| Compound | Symmetry | Functional | Unscreened plasma energy of free electrons [eV] | Least unscreened plasma energy over polarisations [eV] | Lowest plasmon [eV] | Sunlight absorbed by an opaque piece [%] | Daylight through a 10 nm film [%] | Width of hyperbolic range [eV] |
|---|---|---|---|---|---|---|---|---|
| La2RuRhB2N2 | P-4m2 | r²SCAN | 4.18 | 2.40 | 12.44 | 49 | 34 | 0.00 |